{"compound": "adsorbed CH₂C(CH₂)N on Si-terminated CoSi₂(111)", "method": "r2SCAN+rVV10//rev-vdW-DF2", "remark": "the same calculation in rev-vdW-DF2 missed its lab check", "formation energy (against CH4(g), NH3(g) and H2(g)) [eV]": 3.23}
{"compound": "α-cristobalite SiO2(101) with 4.9 single silanols per nm²", "system": "C atom (in C6H19GaHfN3O2; bonded to 3 H and N; one of 6 alike) of the adsorbed product of the step Ga-O-H* + Hf(NMe2)4 → Ga-O-Hf(NMe2)3* + HNMe2 (earlier: GaMe3 binds at O-H and loses Me as CH4, then H2O replaces the grafted group's Me with OH, releasing CH4 (twice)), coverage 0.61 per nm²", "method": "PBEsol ΔSCF on r2SCAN+rVV10 geometries", "remark": "not checked against measurements; the product may have lower forms", "core-level C 1s binding-energy shift (relative to C bonded to 3 H and N in gaseous Hf(NMe2)4) [eV]": 0.18}
{"compound": "Lu-doped polar orthorhombic HfO₂ (Pca2₁) with Lu on 6.25% of cation sites and charge-compensating vacancies on 1.56% of O sites", "system": "σ = 0, Hf₃₀Lu₂O₆₃ SQS (one configuration), homogeneous P reversal through P4_2/nmc", "method": "r2SCAN+rVV10", "remark": "not checked against measurements; the tetragonal structure is distorted", "switching barrier [meV per formula unit]": 65.9, "energy of the reversed state relative to the start, with the dopants left in place [meV per formula unit]": 11.5, "spontaneous polarization (half the charge switched along c) [μC/cm²]": 49.7}
{"compound": "a-InGaZnO₄ functionalized with OH at 6.9 groups/nm²", "system": "Si atom (bonded to 3 H and N; one of 2 alike) of intact adsorbed trisilylamine, 0.86 nm⁻² coverage", "method": "PBEsol ΔSCF on r2SCAN+rVV10 geometries", "remark": "its lab check passed, but had no case like this; one small patch, and a learned potential made the glass; the surface is metastable, as it has a lower form; at best metastable, as a reacted form is lower", "core-level Si 2p3/2 binding energy (from the vacuum level of the adsorbate-free surface, calibrated to one measured line) [eV]": 105.73}
{"compound": "a-Ga-Zn-O (cation ratio Ga:Zn = 1:2)", "system": "O atom (bonded to 3 Ga and 1 Zn; 2.81 Å from the defect) at an O vacancy holding one H (charge +1; as H on metal; the missing O was bonded to 2 Ga and 1 Zn; nearest metals Ga at 1.8 Å, Zn at 1.9 Å, Zn at 2.5 Å, Ga at 3.2 Å and Zn at 3.6 Å)", "method": "LAK on r2SCAN geometries", "remark": "such values missed their lab check; a learned potential made the glass; includes a lasting rearrangement of the glass", "quadrupole coupling C_Q of ¹⁷O [MHz]": 1.58}
{"compound": "Si2 Ti1", "space_group": "Fddd, #70", "system": "suspended (001)-oriented film, 1.07 nm in thickness,, a < b < c setting, 5 atomic planes, ordered N adatoms on the top face, coverage 5.1 nm⁻²", "method": "r2SCAN", "remark": "this method missed its lab check on elements' work functions", "work function (mean of the top and bottom faces) [eV]": 4.01}
{"compound": "intermediate in the gas-phase ligand-exchange reaction TaF₅ + AlH₃ → TaHF₄ + AlH₂F", "system": "singlet state, old and new bonds both present", "method": "PBE0-D3(BJ)//ωB97X-D3(BJ)", "remark": "not checked against measurements", "enthalpy at 298 K relative to the separated reactants [kJ/mol]": -124.8}
{"compound": "bare Mo(110)", "system": "reaction SiMe3(NMe2) → C5H14NSi* + H* (by C-H scission; SiMe3(NMe2) = (dimethylamino)trimethylsilane), 1.12 nm² cell", "method": "RPBE//r2SCAN+rVV10", "remark": "r2SCAN+rVV10 missed its lab check on barriers", "activation barrier (from the adsorbed state) [eV]": 0.59, "transition-state energy (relative to the separated reactants) [eV]": 1.13}
{"compound": "vacancy of Hf beside a vacancy of S in free-standing monolayer 1T-HfS2", "method": "r2SCAN+rVV10", "remark": "one charge is never the lowest in HSE06 (negative U); such values missed their lab check", "transition level above valence band (+2/+1) [eV]": 0.48, "transition level below conduction band (+2/+1) [eV]": 1.15, "transition level relative to the vacuum level (+2/+1) [eV]": -6.23, "transition level above valence band (+1/0) [eV]": -0.12, "transition level below conduction band (+1/0) [eV]": 1.74, "transition level relative to the vacuum level (+1/0) [eV]": -6.83}
{"compound": "gas-phase reaction Fe(CO)4 → Fe(CO)3 + CO", "method": "a collision-limit estimate on ωB97M-V//PBE0-D3(BJ)", "remark": "not checked against measurements; unsure, as CCSD(T) disagrees; a ground state's spin is unsure", "log10 of an upper bound on the high-pressure rate constant in s⁻¹ (200 °C)": 4.5, "log10 of an upper bound on the high-pressure rate constant in s⁻¹ (300 °C)": 6.9, "log10 of an upper bound on the high-pressure rate constant in s⁻¹ (400 °C)": 8.5}
{"compound": "SrTiO₃ (perovskite, 8 f.u. cell, 7 Sn in place of Ti)", "system": "one special quasirandom structure, stress-free, space group P-1", "method": "r2SCAN+rVV10", "remark": "not checked against measurements", "calculated band gap [eV]": 3.13}
{"compound": "O vacancy in the vicinity of the a-InGaZnO₄/a-SiO₂ interface", "system": "0.8 Å into the amorphous InGaZnO4 from interface 1, total charge 0, reaction: among the atoms of the O vacancy + H2, a step that breaks Ga-H, In-O, In-O, In-Si and O-H and forms Ga-H, In-O, In-O and Si-H", "method": "HSE06", "remark": "one path at one site in one model; a more direct path may be much lower; not checked against measurements", "energy of the transition state relative to the neutral site alone and H2 in the gas [eV]": 1.07}
{"compound": "removal of one neutral fluorine atom from gaseous CH₂F⁻ to leave CH₂⁻", "method": "ωB97M-V//ωB97X-D3(BJ)", "remark": "not checked against measurements", "dissociation energy at 0 K [eV]": 4.73}
{"compound": "bare copper(111)", "system": "reaction HfCp(NMe2)3 → Hf(C5H5)(NMe2)2* + NMe2* (HfCp(NMe2)3 = (cyclopentadienyl)tris(dimethylamido)hafnium) at a full inhibitor layer of butylamine (bound by BuNH2 → C4H10N* + ½ H2; 6.1 per nm²), surface cell area 1.48 nm², p = 10 Pa", "method": "transition-state theory on r2SCAN+rVV10", "remark": "not checked against measurements; a surface atom is drawn up, over an unknown barrier; an inhibitor lifts off the surface, over an unknown barrier; from a constrained structure, not a true saddle; includes a rearrangement of the surface; with estimated vibrations", "log10 of the prefactor of the reaction from the adsorbed state in s⁻¹ (250 °C)": 9.8, "log10 of the rate constant of the reaction from the adsorbed state in s⁻¹ (250 °C)": -19.6}
{"compound": "RuO3 adsorbed on Ru(0001) precovered with 5.9 I per nm²", "system": "1.02 nm² cell", "method": "rev-vdW-DF2", "net Bader charge on the adsorbate [e]": -0.99, "work function change on adsorption [eV]": 0.53, "highest harmonic wavenumber of the adsorbate [cm-1]": 855}
{"compound": "pristine (100) surface of TiN", "system": "reaction Hf(NEtMe)4 → Hf(NEtMe)3* + NEtMe* (Hf(NEtMe)4 = tetrakis(ethylmethylamido)hafnium), in-plane cell area 1.16 nm²", "method": "rev-vdW-DF2//r2SCAN+rVV10", "remark": "not checked against measurements", "reaction energy (from the separated reactants to the adsorbed products) [eV]": -1.92}